First-principles data

formula & symmetry & theory & calculated widest gap near the Fermi level [eV] & calculated gap between filled and empty levels [eV] \\
\hline
Na5WNO4 & Cmc21 & hybrid DFT (HSE06) & 4.637 & 4.637 \\